First-principles data

Q: What does r²SCAN give for orthorhombic cesium cobalt rhodium sulfide Cs2CoRhS4 (space group Imm2, no. 44) (remark: doubtful: the cell and its end members may not have kept one structure)?
A: The energy of mixing from CsCoS2 and CsRhS2 in the Immm structure is 16.51 meV/atom.